When Ca2Mn3O8 (C2/m) is calculated with r²SCAN, the net magnetization is 0.7 μB per atom.

We ran PBE+U on Cs2Rb4Mn2O5 (C2/m) and found that its net magnetization is 0.0 μB per atom.

When silver chromium tantalum oxide (Ag₂CrTa₆O₁₈) (C2/m, no. 12) is calculated with r²SCAN, the net magnetization is 0.1 μB per atom.

When CoRu3Ni2Si3 (P3m1) (on the lattice of CoPt3Ni2Si3) is calculated with PBE, the net magnetization is 0.3 μB per atom.

We ran PBEsol+U on strontium calcium ruthenium oxide (SrCaRu₂O₆) (P4/mmm, no. 123) and found that its net magnetization is 0.4 μB per atom.

We ran r²SCAN on Cu2V3BiO8 (P-1) and found that its net magnetization is 0.2 μB per atom.

When RuCoSnAl (P4mm) is calculated with optB88-vdW, the net magnetization is 0.1 μB per atom.

When copper(II) chromite (Fd3̄m, no. 227) is calculated with PBE, the net magnetization is 0.7 μB per atom. In experiments on CuCr2O4 (spinel), the saturation moment per atom is 0.071 μB.

When Li₂Fe₂PAs (P4mm, no. 99) (spins antiparallel between neighbouring (001) planes) is calculated with LAK, the net magnetization is 0.0 μB per atom.

We ran r²SCAN on lithium cobalt nickel oxide (Li₃Co₂NiO₆) (C2/m, no. 12) ((001) in-plane biaxial strain of +1.6%) (remark: doubtful: the run may have ended in a false, metastable or unconverged electronic or spin state) and found that its net magnetization is 0.7 μB per atom.

We ran PBE+U on manganese cobalt oxide (Mn₄Co₃O₈) (C2/m, no. 12) and found that its net magnetization is 0.3 μB per atom.

When yttrium titanium aluminum oxide (YTiAl₂O₆) (I4̄2m, no. 121) is calculated with PBEsol0, the net magnetization is 0.1 μB per atom.

We ran r²SCAN on cesium sodium cobalt fluoride (Cs₂NaCoF₆) (Fm3̄m, no. 225) and found that its net magnetization is 0.4 μB per atom.

When the Mn-Ni-Ag compound MnNiAg₂ (P4/mmm, no. 123) (cell parameters taken from MnNiZn₂) is calculated with PBE, the net magnetization is 1.0 μB per atom.

When niobium molybdenum vanadium selenide (NbMoV₂Se₈) (Pmmm, no. 47) is calculated with PBEsol (remark: doubtful), the net magnetization is 0.1 μB per atom.

We ran r²SCAN on rubidium cobalt hafnium fluoride (Rb₂Co₃HfF₁₂) (R3̄m, no. 166) and found that its net magnetization is 0.2 μB per atom.

When Fe₂PBr (P3m1, no. 156) is calculated with rev-vdW-DF2 (remark: not the ground state), the net magnetization is 0.0 μB per atom.

When manganese titanium tin oxide (MnTi₂SnO₆) (R3, no. 146) is calculated with r²SCAN, the net magnetization is 0.5 μB per atom.

When cesium lutetium manganese oxide (CsLuMn₂O₆) (P6̄m2, no. 187) is calculated with SCAN, the net magnetization is 0.6 μB per atom.

When the Ir-Co-Al compound IrCoAl₂ (P4/mmm, no. 123) (+1.2% strain applied along the [001] axis) is calculated with PBEsol, the net magnetization is 0.0 μB per atom.

When PdMnSbBi (P3m1, no. 156) ((0001) in-plane biaxial strain of +0.75%) is calculated with PBEsol, the net magnetization is 0.0 μB per atom.

We ran PBE on strontium hafnium manganese oxide (Sr₂HfMnO₆) (P4/mmm, no. 123) (-2% strain applied along the [001] axis) (remark: not the ground state) and found that its net magnetization is 0.3 μB per atom.

When Co₃SeSi₂S (R3m, no. 160) is calculated with r²SCAN, the net magnetization is 0.1 μB per atom.

We ran PBE on the Ti-Zr-Al compound TiZr₂Al (R3̄m, no. 166) (-1.6% strain applied along the [112̄0] axis) and found that its net magnetization is 0.0 μB per atom.